Relaxed structures from a DFT study of a Si vacancy near the interface of SiO2 on 4H-SiC(11-20)

They can include metastable forms and reference structures, such as a clean host or a free molecule. Learned potentials proposed many of the starting structures, and made any amorphous part.

A periodic cell (C80H4O57Si105, charge +1, net moment 1 μB), relaxed in r2SCAN:
246
Lattice="10.6618 0 0 0 10.0772 0 0.455 0.5969 26.1351" pbc="T T T"
C 8.104 2.119 0.511
Si 2.804 0.162 0.611
C 2.825 2.084 0.578
Si 6.342 7.63 0.65
C 6.418 9.525 0.604
Si 8.119 0.217 0.7
Si 4.571 5.194 0.708
C 4.551 7.084 0.654
C 10.05 7.227 0.733
C 1.086 9.519 0.748
Si 1.021 2.64 0.759
Si 6.331 2.73 0.753
C 0.933 4.537 0.769
C 6.336 4.601 0.802
Si 9.921 5.359 0.77
Si 1.174 7.675 0.879
Si 5.447 0.155 2.149
Si 9.022 2.736 2.12
Si 0.126 0.178 2.213
C 5.462 2.043 2.245
Si 3.698 2.675 2.173
C 3.684 4.558 2.232
C 7.269 7.114 2.212
Si 3.718 7.719 2.241
Si 9.046 7.777 2.221
C 3.674 9.623 2.189
C 9.014 9.664 2.22
C 0.121 2.062 2.254
C 9.027 4.626 2.256
Si 1.911 5.169 2.276
Si 7.249 5.23 2.291
C 1.982 7.039 2.365
Si 2.801 0.173 3.739
Si 8.127 0.2 3.746
C 2.795 2.065 3.734
C 8.135 2.094 3.708
C 6.356 9.621 3.717
Si 1.013 2.687 3.782
Si 6.356 2.69 3.761
C 1.016 4.568 3.811
C 6.348 4.578 3.801
Si 4.576 5.205 3.77
Si 9.91 5.219 3.792
C 4.61 7.105 3.771
C 9.914 7.121 3.776
Si 1.034 7.725 3.813
Si 6.378 7.738 3.752
C 1.027 9.615 3.758
Si 0.133 0.172 5.298
Si 5.464 0.171 5.275
C 0.129 2.063 5.317
C 5.465 2.065 5.297
Si 3.686 2.69 5.282
Si 9.019 2.699 5.273
C 3.686 4.579 5.313
C 9.017 4.585 5.322
Si 1.911 5.21 5.328
Si 7.243 5.217 5.317
C 1.92 7.105 5.344
C 7.252 7.109 5.301
Si 3.697 7.729 5.3
Si 9.022 7.74 5.305
C 3.688 9.619 5.29
C 9.012 9.63 5.293
Si 2.797 0.171 6.83
Si 8.127 0.173 6.831
C 2.789 2.067 6.828
C 8.13 2.07 6.823
Si 1.012 2.695 6.849
Si 6.368 2.709 6.831
Si 4.574 5.212 6.846
Si 9.907 5.216 6.848
C 4.58 7.105 6.843
C 9.911 7.109 6.848
Si 6.357 7.729 6.831
C 1.018 9.621 6.848
C 6.353 9.612 6.825
C 1.018 4.58 6.867
C 6.352 4.587 6.856
Si 1.024 7.733 6.861
C 5.368 2.011 8.221
C 10.789 2.07 8.399
Si 3.662 2.708 8.38
Si 9.005 2.706 8.36
C 3.676 4.586 8.391
C 9.016 4.586 8.389
Si 1.9 5.215 8.399
Si 7.246 5.212 8.376
C 1.908 7.108 8.402
C 7.247 7.118 8.377
Si 3.684 7.728 8.371
Si 9.024 7.731 8.379
C 3.676 9.612 8.38
C 9.012 9.613 8.375
Si 5.458 10.237 8.367
Si 10.786 10.252 8.385
C 8.295 2.002 9.922
C 2.775 2.063 9.908
Si 0.996 2.696 9.948
C 1.017 4.582 9.949
C 6.345 4.774 9.939
Si 4.555 5.21 9.924
Si 9.905 5.213 9.923
C 4.575 7.114 9.907
C 9.914 7.107 9.927
Si 1.023 7.736 9.932
Si 6.359 7.723 9.916
C 1.006 9.629 9.937
C 6.342 9.637 9.925
Si 2.786 10.243 9.916
Si 8.127 10.238 9.916
Si 3.639 2.707 11.421
Si 3.692 7.715 11.436
C 10.767 2.087 11.529
Si 8.987 2.707 11.48
C 3.68 4.576 11.471
C 9.028 4.585 11.473
Si 1.911 5.221 11.483
Si 7.259 5.208 11.482
C 1.918 7.11 11.471
C 7.277 7.115 11.459
Si 9.051 7.735 11.469
C 3.669 9.601 11.465
C 9.005 9.617 11.468
Si 5.437 10.235 11.469
Si 10.776 10.262 11.481
C 5.325 2.004 11.679
C 2.726 2.039 12.93
C 4.644 7.043 12.915
C 8.071 2.043 13.024
Si 6.344 2.71 13.014
C 6.367 4.574 13.044
Si 4.587 5.166 13.012
Si 9.944 5.239 12.989
C 9.95 7.118 13.021
Si 6.386 7.731 12.972
Si 1.068 7.753 13.022
C 0.996 9.628 13.023
C 6.31 9.62 13.007
Si 2.763 10.237 12.995
Si 8.088 10.218 12.999
Si 0.999 2.74 13.076
C 1.075 4.632 13.066
Si 3.863 7.68 14.422
Si 3.517 2.622 14.454
Si 8.969 2.737 14.471
C 9.034 4.614 14.5
Si 7.29 5.301 14.521
C 2.077 7.226 14.547
C 7.26 7.155 14.523
Si 9.021 7.705 14.549
C 3.717 9.544 14.507
C 8.987 9.561 14.486
Si 10.697 10.222 14.528
C 10.715 2.041 14.604
C 3.719 4.507 14.608
Si 1.981 5.343 14.616
Si 5.479 10.194 14.604
C 5.302 2.027 14.674
H 8.499 9.941 15.392
H 2.825 2.115 15.658
O 0.959 5.068 15.846
O 4.758 7.258 15.756
O 3.063 9.497 15.815
O 5.533 2.698 15.876
O 6.432 4.993 15.882
Si 10.012 5.318 15.944
O 9.701 6.929 15.873
O 6.209 9.449 15.866
O 0.565 9.482 15.884
O 8.447 2.34 15.988
O 0.332 2.44 16.003
Si 4.97 4.316 16.016
Si 6.302 7.8 16.008
Si 1.781 8.418 15.987
Si 9.681 2.803 16.974
O 9.598 4.424 17.241
O 4.331 4.594 17.446
O 1.664 7.606 17.36
O 6.946 7.452 17.45
O 9.688 2.049 18.36
Si 7.169 8.104 18.941
Si 4.544 4.265 19.017
Si 1.733 7.784 18.969
O 8.613 8.853 18.974
O 5.859 9.04 19.139
O 3.313 8.023 19.22
O 3.983 2.799 19.292
O 6.117 4.305 19.35
O 0.632 8.911 19.359
O 3.719 10.419 19.62
O 1.398 6.46 19.844
Si 9.311 2.094 19.934
O 3.748 5.317 19.913
Si 4.413 9.01 19.862
Si 9.834 9.19 20.013
O 7.758 2.435 20.149
O 7.194 7.069 20.169
Si 3.292 1.725 20.255
O 1.7 1.971 20.251
O 9.679 0.64 20.482
Si 6.871 3.68 20.648
O 10.163 3.192 20.748
Si 2.461 5.693 20.813
Si 0.989 2.96 21.317
O 7.739 4.845 21.334
O 1.749 4.381 21.406
O 9.722 8.369 21.388
O 4.61 8.629 21.416
Si 7.175 6.327 21.61
O 5.787 3.233 21.734
O 3.707 1.765 21.811
O 3.014 6.607 22.034
O 5.654 6.331 22.176
Si 4.413 7.352 22.393
Si 4.996 2.196 22.667
O 1.014 2.279 22.794
O 8.111 6.98 22.753
Si 8.988 8.335 22.822
O 5.905 0.915 22.975
O 7.994 9.566 23.125
Si 7.197 0.655 23.912
O 8.081 2.021 23.916
O 4.421 7.888 23.911
O 4.542 2.898 24.036
O 10.045 3.772 24.04
O 10.139 8.271 23.965
Si 0.859 3.125 24.162
O 2.225 4.015 24.335
O 7.592 4.559 24.425
Si 8.645 3.301 24.731
Si 3.641 3.667 25.114
Si 3.965 8.353 25.376
Si 10.306 8.98 25.398
O 6.477 10.472 25.372
O 4.317 5.098 25.524
Si 7.769 5.797 25.489
O 7.449 7.422 25.457
O 0.972 9.956 25.521
O 3.875 9.992 25.476
O 9.152 10.115 25.517
O 0.757 2.45 25.636
H 6.014 2.881 25.729
O 9.378 5.654 25.669
O 2.476 7.744 25.7
H 1.916 5.53 26.034

A periodic cell (C80H4O57Si105, charge -1, net moment 1 μB), relaxed in r2SCAN:
246
Lattice="10.6618 0 0 0 10.0772 0 0.455 0.5969 26.1351" pbc="T T T"
C 8.104 2.116 0.512
Si 2.805 0.157 0.621
C 2.823 2.08 0.58
C 6.419 9.521 0.609
Si 8.12 0.213 0.709
Si 4.572 5.19 0.718
C 4.553 7.079 0.656
C 10.05 7.223 0.734
Si 6.345 7.625 0.659
Si 1.02 2.636 0.768
Si 6.33 2.726 0.759
C 0.934 4.533 0.773
C 6.338 4.598 0.807
Si 9.921 5.354 0.782
C 1.086 9.515 0.751
Si 1.175 7.671 0.886
Si 9.021 2.731 2.134
Si 0.127 0.173 2.224
Si 5.449 0.151 2.159
C 5.462 2.039 2.241
Si 3.697 2.67 2.184
C 3.685 4.554 2.234
C 7.271 7.109 2.213
Si 9.047 7.772 2.232
C 3.675 9.618 2.191
C 9.015 9.66 2.221
C 0.12 2.057 2.255
C 9.028 4.622 2.261
Si 1.912 5.163 2.288
Si 7.249 5.226 2.305
Si 3.72 7.714 2.252
C 1.983 7.034 2.367
C 2.794 2.06 3.733
C 8.134 2.089 3.708
C 6.357 9.616 3.717
Si 2.802 0.168 3.751
Si 8.127 0.196 3.757
Si 1.013 2.681 3.794
Si 6.352 2.684 3.77
C 1.018 4.563 3.813
C 6.35 4.573 3.804
Si 4.578 5.199 3.784
Si 9.91 5.214 3.806
C 4.612 7.1 3.772
C 9.915 7.116 3.777
Si 1.036 7.72 3.825
Si 6.38 7.732 3.764
C 1.028 9.61 3.759
Si 0.132 0.168 5.311
Si 5.466 0.168 5.288
C 0.126 2.059 5.316
C 5.468 2.061 5.29
Si 3.688 2.682 5.295
Si 9.016 2.693 5.29
C 3.688 4.573 5.314
C 9.019 4.58 5.324
Si 1.914 5.203 5.342
Si 7.242 5.207 5.338
C 1.922 7.099 5.345
C 7.254 7.101 5.3
Si 3.701 7.724 5.315
Si 9.023 7.734 5.317
C 3.689 9.614 5.29
C 9.012 9.625 5.293
Si 2.797 0.168 6.843
Si 8.124 0.171 6.845
C 2.784 2.063 6.823
C 8.13 2.066 6.826
Si 6.361 2.696 6.845
C 4.583 7.097 6.842
C 9.913 7.106 6.847
Si 6.362 7.721 6.845
C 1.017 9.616 6.848
C 6.353 9.602 6.822
Si 1.014 2.688 6.86
C 1.021 4.576 6.868
C 6.356 4.578 6.861
Si 4.58 5.2 6.863
Si 9.908 5.211 6.866
Si 1.025 7.728 6.872
C 5.352 1.983 8.2
C 10.795 2.07 8.395
Si 3.668 2.694 8.388
Si 9.002 2.7 8.387
C 3.684 4.575 8.393
C 9.023 4.583 8.388
Si 1.912 5.205 8.412
Si 7.236 5.188 8.421
C 1.909 7.1 8.4
C 7.252 7.106 8.371
Si 3.687 7.717 8.386
Si 9.017 7.729 8.388
C 3.673 9.599 8.377
C 9.01 9.613 8.377
Si 5.455 10.229 8.376
Si 10.782 10.254 8.395
C 8.277 2.016 9.922
C 2.782 2.058 9.912
C 1.023 4.577 9.949
C 6.362 4.691 9.943
Si 4.605 5.178 9.937
Si 9.907 5.207 9.93
C 4.576 7.097 9.904
C 9.914 7.105 9.925
Si 1.022 7.732 9.938
Si 6.361 7.712 9.92
C 1.006 9.625 9.936
C 6.339 9.623 9.921
Si 2.79 10.241 9.924
Si 8.113 10.26 9.922
Si 1.005 2.688 9.959
Si 3.671 2.689 11.441
Si 3.698 7.711 11.43
C 10.771 2.088 11.531
Si 8.979 2.701 11.467
C 3.687 4.567 11.471
C 9.032 4.585 11.468
Si 1.926 5.211 11.485
Si 7.242 5.188 11.456
C 1.919 7.104 11.467
C 7.28 7.111 11.459
Si 9.041 7.738 11.468
C 3.672 9.597 11.46
C 9.002 9.619 11.463
Si 5.443 10.262 11.465
Si 10.771 10.266 11.482
C 5.349 2.008 11.669
C 2.721 2.04 12.932
C 4.646 7.036 12.907
C 8.08 2.048 13.011
C 6.376 4.576 13.036
Si 4.597 5.158 13.009
Si 9.943 5.233 12.977
C 9.95 7.115 13.016
Si 1.066 7.747 13.017
Si 6.385 7.738 12.96
C 0.995 9.623 13.02
C 6.307 9.621 13.002
Si 2.764 10.239 12.992
Si 8.078 10.229 12.992
Si 1.011 2.73 13.078
Si 6.328 2.696 13.059
C 1.075 4.627 13.063
Si 3.856 7.683 14.401
Si 3.564 2.594 14.451
Si 8.966 2.732 14.453
C 9.032 4.613 14.493
Si 7.279 5.301 14.505
C 2.072 7.21 14.54
C 7.259 7.159 14.517
Si 9.016 7.706 14.536
C 3.722 9.525 14.488
C 8.985 9.56 14.478
Si 10.693 10.22 14.521
C 10.709 2.039 14.605
C 5.355 2.051 14.615
C 3.72 4.501 14.605
Si 1.988 5.328 14.607
Si 5.45 10.229 14.588
H 8.491 9.939 15.381
H 2.853 2.093 15.644
O 4.752 7.264 15.747
O 0.958 5.061 15.842
O 3.056 9.483 15.818
O 5.444 2.69 15.944
O 6.43 5 15.875
Si 10.011 5.318 15.923
O 9.697 6.929 15.869
O 0.556 9.47 15.88
O 6.193 9.467 15.854
O 8.437 2.348 15.982
O 0.329 2.43 16.018
Si 4.978 4.288 16.004
Si 6.289 7.82 15.975
Si 1.782 8.412 15.959
Si 9.672 2.813 16.952
O 9.598 4.433 17.237
O 4.349 4.645 17.445
O 6.928 7.484 17.441
O 1.66 7.609 17.353
O 9.663 2.071 18.357
Si 1.735 7.789 18.947
Si 7.164 8.123 18.917
Si 4.555 4.282 18.991
O 8.611 8.871 18.979
O 3.316 8.025 19.225
O 5.864 9.067 19.162
O 4.005 2.811 19.286
O 6.122 4.316 19.365
O 0.639 8.916 19.365
O 3.699 10.426 19.62
O 1.404 6.468 19.838
Si 9.31 2.109 19.925
O 3.756 5.311 19.925
Si 4.408 9.023 19.857
Si 9.839 9.205 20.004
Si 3.3 1.745 20.24
O 1.709 2 20.246
O 7.758 2.439 20.183
O 7.196 7.084 20.152
O 9.692 0.657 20.476
O 10.163 3.204 20.748
Si 6.872 3.693 20.657
Si 2.466 5.704 20.804
Si 0.99 2.979 21.313
O 7.741 4.863 21.336
O 1.742 4.403 21.414
O 9.729 8.392 21.388
O 4.596 8.651 21.419
Si 7.175 6.349 21.592
O 3.718 1.779 21.799
O 5.797 3.255 21.76
O 3.014 6.618 22.031
O 5.655 6.355 22.165
Si 4.41 7.369 22.389
Si 4.998 2.206 22.669
O 8.11 6.999 22.739
O 1.018 2.292 22.79
Si 8.991 8.349 22.818
O 5.907 0.924 22.977
O 7.995 9.579 23.122
Si 7.198 0.663 23.918
O 8.082 2.028 23.918
O 4.418 7.893 23.912
O 4.53 2.892 24.04
O 10.045 3.772 24.042
O 10.136 8.278 23.965
Si 0.862 3.131 24.164
O 2.227 4.02 24.336
O 7.598 4.563 24.427
Si 8.647 3.303 24.744
Si 3.639 3.665 25.126
Si 3.966 8.351 25.384
Si 10.305 8.978 25.406
O 6.479 10.472 25.373
O 4.321 5.094 25.526
Si 7.77 5.795 25.502
O 7.45 7.419 25.458
O 0.97 9.955 25.522
O 3.874 9.991 25.478
O 9.15 10.114 25.518
O 0.761 2.45 25.633
H 6.021 2.89 25.724
O 9.38 5.652 25.674
O 2.475 7.744 25.699
H 1.916 5.528 26.039

A periodic cell (C80H4O57Si105, net moment 2 μB), relaxed in r2SCAN:
246
Lattice="10.6618 0 0 0 10.0772 0 0.455 0.5969 26.1351" pbc="T T T"
C 8.102 2.116 0.513
Si 2.802 0.159 0.616
C 2.822 2.081 0.579
C 6.417 9.522 0.607
Si 8.118 0.214 0.705
Si 4.57 5.191 0.713
C 4.55 7.08 0.655
C 10.048 7.224 0.734
Si 6.341 7.626 0.654
Si 1.018 2.637 0.763
Si 6.328 2.727 0.756
C 0.931 4.533 0.771
C 6.335 4.599 0.805
Si 9.919 5.355 0.776
C 1.084 9.516 0.75
Si 1.173 7.672 0.882
Si 9.019 2.732 2.127
Si 0.124 0.174 2.218
Si 5.446 0.152 2.154
C 5.459 2.04 2.244
Si 3.695 2.671 2.178
C 3.683 4.555 2.234
C 7.268 7.11 2.213
Si 3.717 7.715 2.246
Si 9.044 7.774 2.227
C 3.672 9.619 2.19
C 9.012 9.661 2.221
C 0.118 2.058 2.255
C 9.025 4.623 2.26
Si 1.91 5.165 2.282
Si 7.247 5.227 2.298
C 1.98 7.035 2.366
Si 2.799 0.169 3.744
C 2.792 2.062 3.734
C 8.132 2.09 3.709
C 6.354 9.617 3.717
Si 8.125 0.197 3.752
Si 1.01 2.682 3.788
Si 6.351 2.685 3.767
C 1.015 4.564 3.812
C 6.347 4.574 3.803
Si 4.575 5.201 3.777
Si 9.908 5.215 3.799
C 4.609 7.101 3.771
C 9.913 7.117 3.777
Si 1.034 7.722 3.819
Si 6.377 7.734 3.757
C 1.025 9.611 3.759
Si 0.13 0.169 5.305
Si 5.463 0.168 5.28
C 0.123 2.06 5.316
C 5.464 2.062 5.296
Si 3.683 2.684 5.288
Si 9.014 2.694 5.281
C 3.686 4.574 5.314
C 9.016 4.581 5.324
Si 1.911 5.205 5.335
Si 7.241 5.21 5.326
C 1.919 7.101 5.345
C 7.251 7.104 5.301
Si 3.697 7.726 5.306
Si 9.021 7.736 5.311
C 3.687 9.615 5.29
C 9.01 9.627 5.294
Si 2.794 0.169 6.836
Si 8.124 0.17 6.839
C 2.78 2.064 6.824
C 8.127 2.067 6.828
Si 6.36 2.698 6.841
C 4.581 7.1 6.842
C 9.911 7.106 6.848
Si 6.357 7.726 6.835
C 1.016 9.617 6.848
C 6.352 9.606 6.823
Si 1.009 2.69 6.853
C 1.018 4.577 6.868
C 6.353 4.58 6.86
Si 4.575 5.206 6.854
Si 9.908 5.213 6.855
Si 1.024 7.729 6.866
C 5.35 1.992 8.212
C 10.791 2.068 8.4
Si 3.659 2.696 8.38
Si 9.006 2.703 8.369
C 3.68 4.579 8.393
C 9.02 4.584 8.39
Si 1.904 5.209 8.405
Si 7.249 5.208 8.386
C 1.908 7.103 8.401
C 7.25 7.114 8.374
Si 3.683 7.724 8.376
Si 9.024 7.729 8.385
C 3.672 9.604 8.378
C 9.013 9.611 8.376
Si 5.451 10.233 8.368
Si 10.786 10.251 8.391
C 8.313 2.002 9.932
C 2.778 2.061 9.908
C 1.021 4.579 9.95
C 6.355 4.784 9.948
Si 4.563 5.206 9.932
Si 9.908 5.212 9.929
C 4.578 7.113 9.904
C 9.916 7.106 9.927
Si 1.025 7.734 9.937
Si 6.363 7.724 9.917
C 1.007 9.627 9.937
C 6.345 9.636 9.918
Si 2.788 10.242 9.92
Si 8.129 10.24 9.924
Si 1.002 2.692 9.956
Si 3.654 2.701 11.427
Si 3.697 7.717 11.437
C 10.779 2.087 11.533
Si 8.997 2.706 11.488
C 3.686 4.574 11.471
C 9.033 4.588 11.472
Si 1.919 5.217 11.487
Si 7.261 5.213 11.492
C 1.921 7.109 11.469
C 7.28 7.123 11.459
Si 9.052 7.738 11.473
C 3.675 9.604 11.46
C 9.008 9.617 11.469
Si 5.446 10.249 11.46
Si 10.779 10.263 11.485
C 5.354 2.019 11.653
C 2.736 2.04 12.928
C 4.647 7.041 12.91
C 8.086 2.051 13.016
C 6.378 4.581 13.041
Si 4.595 5.164 13.017
Si 9.949 5.237 12.989
C 9.953 7.117 13.02
Si 1.071 7.75 13.024
Si 6.383 7.744 12.97
C 1 9.626 13.022
C 6.307 9.631 13.003
Si 2.768 10.238 12.997
Si 8.085 10.229 12.999
Si 1.018 2.734 13.082
Si 6.343 2.705 13.065
C 1.08 4.629 13.066
Si 3.857 7.686 14.41
Si 3.563 2.601 14.456
Si 8.975 2.736 14.464
C 9.036 4.616 14.498
Si 7.286 5.308 14.52
C 2.075 7.213 14.545
C 7.261 7.165 14.519
Si 9.021 7.709 14.545
C 3.723 9.529 14.492
C 8.989 9.564 14.483
Si 10.699 10.222 14.528
C 5.35 2.049 14.61
C 10.721 2.041 14.608
C 3.724 4.504 14.606
Si 1.991 5.334 14.616
Si 5.452 10.226 14.597
H 8.497 9.942 15.387
H 2.853 2.093 15.646
O 4.756 7.266 15.748
O 0.961 5.061 15.844
O 3.059 9.486 15.818
O 5.474 2.7 15.915
O 6.433 5.012 15.882
Si 10.015 5.319 15.936
O 9.7 6.929 15.872
O 0.56 9.471 15.882
O 6.199 9.468 15.855
O 8.448 2.345 15.985
O 0.336 2.434 16.016
Si 4.983 4.294 16.013
Si 6.293 7.821 15.989
Si 1.784 8.412 15.974
Si 9.681 2.808 16.965
O 9.601 4.429 17.24
O 4.345 4.63 17.445
O 6.937 7.481 17.443
O 1.661 7.605 17.357
O 9.675 2.061 18.361
Si 7.165 8.121 18.928
Si 4.551 4.274 19
Si 1.734 7.786 18.957
O 8.611 8.869 18.978
O 3.315 8.02 19.223
O 5.86 9.06 19.154
O 4.002 2.801 19.282
O 6.12 4.313 19.361
O 0.636 8.914 19.362
O 3.698 10.42 19.621
O 1.4 6.464 19.842
Si 9.31 2.103 19.931
O 3.748 5.306 19.923
Si 4.408 9.018 19.86
Si 9.838 9.2 20.009
Si 3.296 1.738 20.242
O 1.706 1.996 20.245
O 7.757 2.437 20.17
O 7.195 7.081 20.158
O 9.689 0.651 20.482
Si 6.872 3.689 20.654
O 10.161 3.2 20.751
Si 2.462 5.699 20.81
Si 0.988 2.973 21.315
O 7.741 4.857 21.334
O 1.74 4.398 21.419
O 9.725 8.382 21.389
O 4.601 8.643 21.419
Si 7.174 6.341 21.597
O 3.714 1.777 21.8
O 5.796 3.247 21.753
O 3.013 6.614 22.033
O 5.654 6.346 22.168
Si 4.412 7.362 22.389
Si 4.996 2.202 22.666
O 8.109 6.99 22.745
O 1.015 2.285 22.791
Si 8.988 8.342 22.819
O 5.902 0.919 22.977
O 7.993 9.573 23.125
Si 7.194 0.658 23.914
O 8.079 2.023 23.919
O 4.419 7.89 23.912
O 4.533 2.892 24.038
O 10.043 3.77 24.042
O 10.136 8.273 23.965
Si 0.859 3.126 24.162
O 2.223 4.017 24.338
O 7.593 4.56 24.427
Si 8.644 3.301 24.738
Si 3.638 3.664 25.12
Si 3.964 8.351 25.379
Si 10.304 8.978 25.402
O 6.476 10.47 25.373
O 4.317 5.094 25.526
Si 7.767 5.795 25.496
O 7.448 7.419 25.458
O 0.97 9.954 25.522
O 3.873 9.99 25.477
O 9.15 10.113 25.519
O 0.757 2.448 25.634
H 6.015 2.884 25.727
O 9.377 5.652 25.673
O 2.474 7.742 25.7
H 1.914 5.527 26.037

A periodic cell (C80H4O57Si105, charge -2, net moment 2 μB), relaxed in r2SCAN:
246
Lattice="10.6618 0 0 0 10.0772 0 0.455 0.5969 26.1351" pbc="T T T"
C 8.106 2.12 0.506
Si 2.807 0.16 0.623
C 2.822 2.083 0.578
C 6.421 9.524 0.608
Si 8.122 0.215 0.709
Si 4.573 5.192 0.719
C 4.555 7.083 0.654
C 10.052 7.226 0.731
Si 6.347 7.629 0.66
Si 1.02 2.639 0.77
Si 6.33 2.73 0.752
C 0.935 4.535 0.771
C 6.34 4.602 0.803
Si 9.922 5.356 0.783
C 1.088 9.518 0.751
Si 1.177 7.673 0.888
Si 9.022 2.733 2.137
Si 0.129 0.175 2.227
Si 5.451 0.154 2.161
C 5.463 2.042 2.227
Si 3.698 2.672 2.187
C 3.686 4.557 2.231
C 7.272 7.112 2.209
Si 9.049 7.775 2.234
C 3.676 9.621 2.189
C 9.017 9.662 2.217
C 0.121 2.059 2.253
C 9.029 4.625 2.258
Si 1.913 5.166 2.291
Si 7.25 5.229 2.305
Si 3.722 7.717 2.255
C 1.984 7.037 2.365
C 2.795 2.064 3.729
C 8.133 2.092 3.699
C 6.358 9.619 3.713
Si 2.805 0.173 3.756
Si 8.128 0.199 3.758
Si 1.014 2.682 3.798
Si 6.35 2.685 3.766
C 1.018 4.565 3.811
C 6.351 4.577 3.796
Si 4.58 5.202 3.788
Si 9.911 5.215 3.808
C 4.613 7.103 3.77
C 9.917 7.118 3.774
Si 1.038 7.723 3.828
Si 6.381 7.737 3.767
C 1.031 9.612 3.757
Si 0.133 0.172 5.315
Si 5.47 0.181 5.296
C 0.123 2.062 5.311
C 5.474 2.07 5.27
Si 3.694 2.681 5.303
Si 9.012 2.692 5.291
C 3.689 4.576 5.312
C 9.018 4.582 5.32
Si 1.916 5.204 5.346
Si 7.239 5.207 5.338
C 1.923 7.102 5.343
C 7.254 7.104 5.297
Si 3.703 7.731 5.319
Si 9.022 7.737 5.319
C 3.692 9.619 5.289
C 9.015 9.627 5.288
Si 8.122 0.174 6.846
C 2.78 2.07 6.822
C 8.127 2.066 6.817
C 4.584 7.102 6.841
C 9.913 7.106 6.845
Si 6.361 7.735 6.847
C 1.02 9.617 6.846
C 6.357 9.61 6.823
Si 2.804 0.181 6.852
Si 1.021 2.686 6.861
Si 6.334 2.676 6.876
C 1.02 4.577 6.864
C 6.353 4.577 6.851
Si 4.582 5.203 6.867
Si 9.909 5.21 6.864
Si 1.027 7.731 6.875
C 5.399 2.018 8.247
Si 5.465 0.218 8.385
C 10.797 2.07 8.392
Si 3.726 2.672 8.391
Si 9 2.691 8.379
C 3.683 4.572 8.388
C 9.02 4.579 8.384
Si 1.916 5.201 8.411
Si 7.239 5.196 8.394
C 1.911 7.1 8.399
C 7.251 7.109 8.369
Si 3.691 7.731 8.386
Si 9.017 7.731 8.388
C 3.681 9.608 8.38
C 9.011 9.611 8.374
Si 10.783 10.255 8.397
C 8.292 2.004 9.917
C 2.792 2.057 9.914
C 1.022 4.573 9.947
C 6.359 4.749 9.933
Si 4.578 5.181 9.934
Si 9.906 5.201 9.928
C 4.575 7.098 9.903
C 9.914 7.1 9.922
Si 1.024 7.731 9.937
Si 6.356 7.73 9.92
C 1.007 9.623 9.935
C 6.333 9.62 9.926
Si 2.798 10.246 9.926
Si 8.1 10.252 9.921
Si 1.02 2.682 9.959
Si 3.697 7.717 11.43
C 10.766 2.084 11.529
Si 3.708 2.66 11.457
Si 8.972 2.69 11.473
C 3.686 4.558 11.473
C 9.028 4.577 11.467
Si 1.928 5.201 11.485
Si 7.246 5.186 11.475
C 1.918 7.098 11.466
C 7.278 7.103 11.455
Si 9.039 7.735 11.465
C 3.672 9.593 11.461
C 9.001 9.613 11.461
Si 5.442 10.302 11.483
Si 10.77 10.263 11.48
C 5.356 2.003 11.698
C 2.701 2.044 12.939
C 4.645 7.033 12.905
C 8.074 2.041 13.017
C 6.374 4.57 13.038
Si 4.596 5.153 13.005
Si 9.941 5.227 12.976
C 9.946 7.109 13.014
Si 1.065 7.746 13.012
Si 6.384 7.737 12.958
C 0.994 9.62 13.021
C 6.313 9.607 13.006
Si 2.767 10.246 12.987
Si 8.074 10.223 12.99
Si 1.002 2.723 13.081
Si 6.301 2.674 13.056
C 1.069 4.622 13.064
Si 3.565 2.586 14.446
Si 3.856 7.683 14.394
Si 8.954 2.723 14.453
C 9.028 4.607 14.495
Si 7.271 5.291 14.504
C 7.257 7.15 14.52
C 2.07 7.207 14.539
Si 9.012 7.7 14.533
C 3.724 9.523 14.482
C 8.985 9.553 14.479
Si 10.69 10.217 14.518
C 10.694 2.035 14.609
C 5.359 2.059 14.641
C 3.717 4.499 14.605
Si 1.988 5.323 14.603
Si 5.452 10.238 14.577
H 8.487 9.933 15.379
H 2.846 2.101 15.643
O 4.749 7.262 15.746
O 0.956 5.059 15.843
O 3.058 9.482 15.818
O 6.425 4.979 15.874
Si 10.009 5.314 15.917
O 9.696 6.925 15.87
Si 1.783 8.413 15.948
O 0.556 9.47 15.883
O 6.187 9.468 15.855
O 0.322 2.425 16.025
O 8.426 2.351 15.992
O 5.402 2.675 16.001
Si 4.968 4.276 16.007
Si 6.285 7.824 15.964
Si 9.666 2.816 16.949
O 9.599 4.435 17.24
O 4.343 4.67 17.449
O 6.921 7.487 17.441
O 1.661 7.614 17.351
O 9.657 2.078 18.361
Si 1.735 7.793 18.939
Si 7.161 8.129 18.909
Si 4.555 4.293 18.986
O 8.608 8.878 18.98
O 3.314 8.028 19.23
O 5.863 9.075 19.168
O 4.01 2.819 19.287
O 6.123 4.324 19.367
O 0.639 8.92 19.366
O 3.693 10.432 19.617
O 1.404 6.474 19.836
Si 9.308 2.115 19.925
O 3.759 5.312 19.935
Si 4.405 9.03 19.855
Si 9.838 9.211 20.001
O 7.195 7.091 20.149
Si 3.302 1.753 20.235
O 1.712 2.012 20.245
O 7.757 2.444 20.194
O 9.692 0.662 20.478
Si 6.87 3.701 20.659
O 10.162 3.208 20.753
Si 2.465 5.712 20.804
Si 0.99 2.987 21.314
O 7.739 4.872 21.337
O 1.736 4.414 21.416
O 9.729 8.398 21.387
O 4.59 8.662 21.42
Si 7.173 6.358 21.588
O 3.722 1.78 21.794
O 5.795 3.266 21.762
O 3.011 6.627 22.032
O 5.653 6.367 22.161
Si 4.408 7.379 22.389
Si 4.998 2.211 22.669
O 8.108 7.008 22.734
O 1.023 2.298 22.789
Si 8.991 8.357 22.817
O 5.911 0.932 22.975
O 7.996 9.588 23.116
Si 7.201 0.671 23.918
O 8.086 2.036 23.911
O 4.417 7.9 23.911
O 4.524 2.894 24.037
O 10.048 3.776 24.036
O 10.137 8.284 23.962
Si 0.865 3.137 24.165
O 2.229 4.027 24.332
O 7.604 4.571 24.421
Si 8.65 3.309 24.745
Si 3.638 3.668 25.13
Si 3.968 8.355 25.387
Si 10.305 8.982 25.408
O 6.482 10.477 25.369
O 4.323 5.098 25.523
Si 7.772 5.799 25.502
O 7.452 7.423 25.454
O 0.969 9.961 25.52
O 3.876 9.995 25.476
O 9.149 10.118 25.512
O 0.763 2.456 25.63
H 6.031 2.904 25.706
O 9.383 5.656 25.671
O 2.476 7.749 25.696
H 1.918 5.531 26.039
